Q: What does HSE06 give for cubic Mg4TiSiO8 in F-43m (remark: doubtful: it includes the strain energy of another functional's geometry)?
A: The alloy formation enthalpy from the Fd-3m parent compounds Mg2SiO4 and Mg2TiO4 is 11.68 meV per atom.